CrMo5N8W2 (P3m1), carbon at the nitrogen position (CN) (site 5 of 8), x_C = 4.17%
functional: GGA-PBEsol
average DOS within approximately ±0.4 eV of the Fermi level: 0.461 states/eV per atom